First-principles data

At the r2SCAN molecular dynamics level, one impact of a neutral 25 eV He atom on bare W(100) (incident along the normal, on a line that passes 1.21 Å from W at the top and 1.58 Å from W at the top, slab at 0 K) (remark: not checked against measurements; the slab is thin for this impact; one trajectory, not a mean) shows a relaxed depth of the He that stays (below the host's highest atom, negative above it) of 8.4 Å, a distance from the He that stays to the nearest W atom (after relaxing) of 1.85 Å and a number of the slab's bonds left broken (between the atoms that remain, after relaxing) of 0.00.
At the B3LYP-D4/C-PCM level, the attack of aqueous F⁻, accompanied by NH4⁺, on SiGe (modeled by the GeH(SiH3)2-SiH3 cluster) with rupture of the Ge–Si bond (direct reaction with 1 M pre-associated etchant without forming an adduct, 3 extra explicit solvent waters) (remark: this method missed its lab check; ωB97M-V's barriers for Ge and SiGe are far above those from measured etch rates) shows a Gibbs energy rise at 25 °C (between the two points that set ωB97M-V's barrier) of 192.2 kJ/mol.
At the RPBE//rev-vdW-DF2 level, the reaction Ni(CH2CHCH2)2* → Ni(CH2CHCH2)* + CH2CHCH2* on Ni-terminated δ-Ni2Si(100) (axes b < a < c) precovered with 5.7 Cl per nm² (A = 1.05 nm²) (remark: the saddle has no imaginary mode on a rigid slab; close to its periodic image, so may depend on the cell's size; the reactant is unbound in this method, so this means little) shows an activation barrier from the adsorbed reactant of 0.69 eV.
According to DD-RSH-CAM, substitutional yttrium on the zinc site in ordered Mg0.5Zn0.5O (Pmc21) (ordered alloy) has a distance from the Y atom to its nearest neighbour, O (charge +1) of 2.10 Å and a displacement of the Y atom from the lattice site (charge +1) of 0.11 Å.
At the LAK on r2SCAN geometries level, an O atom (bonded to 3 Ga and 1 Zn; to 2 Ga and 1 Zn without the defect; 2.48 Å from the defect) at an O vacancy (charge 0; the missing O was bonded to 2 Ga and 1 Zn; nearest metals Ga at 1.3 Å, Zn at 1.8 Å, Ga at 2.4 Å, Ga at 2.9 Å and Zn at 3.5 Å) in gallium zinc oxide (amorphous, 5 Ga per 1 Zn) (remark: such values missed their lab check; a learned potential made the glass) shows a quadrupole coupling C_Q of ¹⁷O of 3.20 MHz.
According to r2SCAN, H_i defect in amorphous In-W oxide, cation ratio In:W = 5:1 (-1 charge state, OH with O bonded to In×2 (2.18/2.20 Å) and W (2.50 Å), d(H···O) = 1.88 Å to the next O) (remark: a learned potential made the glass; this method's wavenumbers just missed their lab check) has a harmonic O-H stretch wavenumber of 3388 cm-1, a O-H bond length of 0.982 Å and a Bader charge of H of 0.60 e.
At the r2SCAN level, an In atom (bonded to 6 O at 2.11 to 2.39 Å) in amorphous 3:2:1 indium-gallium-zinc oxide (pristine, quenched model 8) (remark: such values missed their lab check, which had only other elements; a learned potential made the glass) shows a quadrupole coupling C_Q of ¹¹⁵In of 245 MHz and a field-gradient asymmetry η of 0.67.
At the HSE06 level, Si on Hf's site next to W on Hf's site in monoclinic HfO2 (P21/c) (charge -2, spin 1, about C1 symmetry, nucleus: W with 6 O at 2.02 to 2.24 Å, part of the defect and with the most spin) (remark: transition-metal guests' couplings missed their lab check; may be spin-contaminated; the orbital term is left out, and may be large; the isotropic part lacks core polarization; in a test radical the isotropic part was over 25% off the all-electron value) shows an axial ¹⁸³W hyperfine coupling b (A∥ = a + 2b) of 2.66 MHz.
At the r2SCAN with HSE06 band edges level, substitutional gadolinium on the strontium site in tausonite (SrTiO3) (dopant-favourable growth limit, (Δμ_Gd, Δμ_Sr) = (-2.57, -2.26) eV with respect to the elements) (remark: the guest's 4f shell is frozen; not checked against measurements) shows a formation energy with Fermi level at valence band top (charge +1) of -3.36 eV and a formation energy with Fermi level in mid gap of -1.69 eV.
According to HSE06, an interstitial fluorine atom in B-Nb2O5 (atoms exchanged with reservoirs of the pure elements) (remark: a lower state may be missing; the guest may have taken a host atom's site; not checked against measurements) has a formation energy with Fermi level in mid gap of 0.02 eV, a most stable charge with Fermi level in mid gap of 1 e, a formation energy with Fermi level at valence band top (charge +4) of -6.51 eV, a formation energy with Fermi level at valence band top (charge +2) of -4.03 eV and a formation energy with Fermi level at valence band top (charge +1) of -2.02 eV.
According to LAK on r2SCAN geometries, an In atom (bonded to 5 O; to 6 O without the defect; 2.42 Å from the defect) at an O vacancy with one H 2.4 Å away (charge -1; as H on metal; the missing O was bonded to 2 In and 2 Zn; the metals nearest to the vacant site are In at 1.8 Å, Zn at 2.2 Å, In at 2.4 Å, Zn at 2.4 Å and Zn at 3.5 Å) in amorphous In-Zn oxide (In:Zn = 1:2) (remark: such values missed their lab check, which had only other elements; a learned potential made the glass; it may ionize in a larger cell; metals trap two of the electrons, and in HSE06 such forms are almost never as stable as charge +1) has a quadrupole coupling C_Q of ¹¹⁵In of 221 MHz.
According to HSE06, interstitial F near the interface of amorphous Al2O3 on amorphous InGaZn4O7 (5.3 Å into the amorphous Al2O3 from interface 1, bonded to 2 Al at charge +1, bonded to 1 Al at charge -1) (remark: one site in one model; this method missed its lab check) has an isotropic O-17 hyperfine coupling of the atom with the most spin (charge state 0) of -42.2 MHz.
At the HSE06 on r2SCAN geometries level, a Zn atom (bonded to 4 O at 1.90 to 2.02 Å) in amorphous Ga-Zn oxide (Ga:Zn = 1:2) (defect-free, quenched sample 5) (remark: such values missed their lab check; a learned potential made the glass) shows a quadrupole coupling C_Q of ⁶⁷Zn of -18.1 MHz.
According to harmonic transition-state theory on RPBE//rev-vdW-DF2, the surface step Co(CH2CHCH2)(CO)3(ads) → Co(CO)3(ads) + CH2CHCH2(ads) on Co/Si-terminated CoSi(100) with a preadsorbed H coverage of 15.4 nm⁻² (A = 1.56 nm²) (remark: DFT didn't follow the whole path; may be too fast, as any rise to the separated fragments isn't counted) has a log10 of the reaction probability per collision from the gas (300 °C, if the layer doesn't block it) of -21.9.
According to ωB97M-V/SMD//B3LYP-D4, the aqueous cleavage of the Si-Sb bond of Si(OH)3-SbH2 (a cluster model of antimony-doped silicon) by F⁻ (3 added explicit waters, c(etchant) = 1 mol/L, along the associative path) (remark: this method missed its lab check; the change with temperature is unreliable) has a Gibbs energy barrier at 80 °C (largest rise from the reactants or any minimum reached first) of 48.7 kJ/mol and a log10 of the Eyring rate per bond in s⁻¹ (80 °C, 1 mol/L of etchant) of 5.7.
According to B3LYP-D4/C-PCM, rupture of the silicon–oxygen bond of the low-k organosilicate model compound Si(OSiH3)(CH3)2-OSiH3 by the H2PO4⁻ anion in an aqueous medium (3 added explicit waters, c(etchant) = 1 mol/L, along the associative path) (remark: this method missed its lab check) has a Gibbs energy rise at 25 °C (between the two points that set ωB97M-V's barrier) of 92.6 kJ/mol.
According to detailed balance with unit sticking on optB88-vdW//rev-vdW-DF2, AlH2I adsorbed on the (10-11) facet of Ni2Al3 with Al as the terminating layer (remark: the same calculation in rev-vdW-DF2 missed its lab check on binding energies) has a log10 of the desorption rate constant in s⁻¹ (200 °C) of -9.6, a log10 of the desorption rate constant in s⁻¹ (300 °C) of -5.0 and a log10 of the desorption rate constant in s⁻¹ (400 °C) of -1.8.
According to detailed balance with unit sticking on optB88-vdW//rev-vdW-DF2, cyclo[C(CH3)CH2CH2CH2CH] on the Al-terminated D0₂₃-ZrAl3 (110) facet (remark: the same calculation in rev-vdW-DF2 missed its lab check on binding energies) has a log10 of the desorption rate constant in s⁻¹ (200 °C) of 7.9, a log10 of the desorption rate constant in s⁻¹ (300 °C) of 9.6 and a log10 of the desorption rate constant in s⁻¹ (400 °C) of 10.8.
At the harmonic transition-state theory on RPBE//rev-vdW-DF2 level, the reaction Al(N(CH3)2)(hfac)* → Al(hfac)* + N(CH3)2* on Al/Cu-terminated η2-CuAl(001) (axes b < c < a) (hfac: hexafluoroacetylacetonate) (remark: the saddle has no imaginary mode on a rigid slab) shows a log10 of the forward rate constant in s⁻¹ (200 °C) of 2.4, a log10 of the forward rate constant in s⁻¹ (300 °C) of 4.3, a log10 of the forward rate constant in s⁻¹ (400 °C) of 5.7 and a log10 of the backward rate constant in s⁻¹ (300 °C, per site at unit coverages) of 8.3.
According to r2SCAN, a Si DB backed by three O atoms near the Si0.75Ge0.25(001)/SiO2 interface, Si0.75Ge0.25 strained to Si (3.6 Å into the amorphous SiO2 from interface 2, total charge 0, reaction: Si• + NH3 → Si-NH2 + H) (remark: one path at one site in one model; the bonds that change differ from those named; an end point may not be fully relaxed; the products have a lower arrangement; not checked against measurements) has a reverse barrier of 0.09 eV.
At the r2SCAN+rVV10 level, diamond(111), with one H on each top C atom, after adsorbing 9.1 O per nm² (cell area 0.88 nm²) shows a mean Bader charge before the modification (surface C bonded to 1 O of the added atoms) of 0.02 e, a mean Bader charge after the modification (surface C bonded to 1 O of the added atoms) of 0.47 e, a mean length of the intact back bonds to C before the modification (surface C bonded to 1 O of the added atoms) of 1.532 Å and a mean length of the intact back bonds to C after the modification (surface C bonded to 1 O of the added atoms) of 1.539 Å.
At the r2SCAN level, substitutional vanadium on the aluminum site in rhombohedral perovskite LaAlO3 (most favourable atomic arrangement for each defect charge) (remark: rough, as the host's stress is far from linear; the supercell may bias an open shell's anisotropy; not checked against measurements) shows a lowest principal value of the elastic dipole (positive if it expands the crystal) (charge 0) of 6.0 eV, a middle principal value of the elastic dipole (positive if it expands the crystal) (charge 0) of 7.6 eV and a highest principal value of the elastic dipole (positive if it expands the crystal) (charge 0) of 9.5 eV.
At the r2SCAN with half a core hole level, an O atom (neighbours Zn at 1.89 Å (which has 4 O), In at 2.01 Å (5 O), In at 2.12 Å (6 O)) in amorphous 1:4:1 indium-gallium-zinc oxide (quenched sample no. 5, free of defects, convolved with a 1 eV broadening function, energies calibrated on the observed peak of ZnO) (remark: such values missed their lab check; a learned potential made the glass) shows an onset of the O K-edge absorption (where the cross-section reaches 0.25 Mb) of 531.29 eV, a centroid of the O K-edge absorption (over 528 to 548 eV) of 538.62 eV, a peak energy of the O K-edge absorption (1st of 4 peaks) of 533.4 eV, a peak energy of the O K-edge absorption (2nd of 4 peaks) of 538.1 eV, a peak energy of the O K-edge absorption (3rd of 4 peaks) of 541.3 eV and a peak energy of the O K-edge absorption (4th of 4 peaks) of 546.6 eV.
At the r2SCAN+rVV10//rev-vdW-DF2 level, SiHCl3* → SiCl3* + H*, Ni/Si-terminated NiSi(111), 0.6 iPr-dad nm⁻² precoverage (1.54 nm² cell, iPr-dad: 1,4-diisopropyl-1,4-diazabutadiene) (remark: the same calculation in rev-vdW-DF2 missed its lab check on clean surfaces' barriers) shows an activation barrier from the adsorbed reactant of 0.26 eV and an energy of the transition state relative to the gas-phase reactant of -0.26 eV.